When AcRbSiSe4 [No. 11] is calculated with r2SCAN+rVV10, the heat of formation is -1.53 eV atom⁻¹.
When MnTbO4 [No. 141] is calculated with r2SCAN+U, the m_e* is 5.20 m0.
When GaCo4La [No. 187] is calculated with DFT-r2SCAN, the CIE L* is 80, the a* value is 1, the b* value is 4 and the chroma (C*_ab) is 4.
When ordered Ba0.5Sr0.5S [No. 160] is calculated with r2SCAN+rVV10 shifted to the HSE06 gap, the direct absorption onset at α = 1 μm⁻¹ is 3.75 eV, the theoretical absorption onset relative to the band gap is 0.43 eV, the direct absorption onset at α = 10 μm⁻¹ is 4.01 eV, the direct-transition absorption coefficient α(589 nm) is 0.00 per μm and the η_max of an ideal 0.5 μm thick solar cell (direct transitions only) is 0.3 %.
When C27H18Br2 [No. 5] is calculated with r2SCAN+rVV10, the elastic modulus c11 is 11.3 GPa, the elastic modulus c12 is 8.0 GPa, the elastic modulus c13 is 6.0 GPa, the elastic modulus c22 is 22.2 GPa, the elastic modulus c23 is 4.7 GPa and the elastic modulus c33 is 18.0 GPa.
We ran r2SCAN+rVV10 shifted to the HSE06 gap on C9H9NO2 [No. 2] and found that its direct absorption onset at α = 1 μm⁻¹ is 3.99 eV, its theoretical absorption onset relative to the band gap is 0.02 eV, its direct absorption onset at α = 10 μm⁻¹ is 4.15 eV, its direct-transition absorption coefficient α(589 nm) is 0.00 per μm and its η_max of an ideal 0.5 μm thick solar cell (direct transitions only) is 0.0 %.
When NpCsO4 [No. 123] is calculated with DFT-r2SCAN, the electron effective mass in the ab plane is 8.8 m0.
When SrCuGe [Imm2] is calculated with DFT-r2SCAN, the DOS at the Fermi level is 0.31 per eV per atom.
We ran DFT-r2SCAN on ordered V2Ga0.5Al0.5 [No. 123] and found that its imaginary part of the dielectric constant due to interband transitions at 0.5 eV is 15, its imaginary part of the dielectric constant due to interband transitions at 0.75 eV is 27, its imaginary part of the dielectric constant due to interband transitions at 1 eV is 30, its imaginary part of the dielectric constant due to interband transitions at 1.25 eV is 28, its imaginary part of the dielectric constant due to interband transitions at 1.5 eV is 28 and its imaginary part of the dielectric constant due to interband transitions at 2 eV is 23.
When MnSrSb2 [No. 129] is calculated with r2SCAN+rVV10, the imaginary part of the dielectric constant due to interband transitions at 0.5 eV is 2.5, the imaginary part of the dielectric constant due to interband transitions at 0.75 eV is 13, the imaginary part of the dielectric constant due to interband transitions at 1 eV is 7.4, the imaginary part of the dielectric constant due to interband transitions at 1.25 eV is 5.9, the imaginary part of the dielectric constant due to interband transitions at 1.5 eV is 5.8 and the imaginary part of the dielectric constant due to interband transitions at 2 eV is 7.2.
When Zn8AuPt2 [No. 71] is calculated with DFT-r2SCAN, the reflectance at a wavelength of 450 nm is 53 %, the reflectance at a wavelength of 550 nm is 69 %, the reflectance at a wavelength of 633 nm is 76 % and the reflectance at a wavelength of 650 nm is 77 %.
We ran r2SCAN+U on VMg5O6 [No. 12] and found that its splitting between the top valence band and the next same-spin band is 0.00 eV.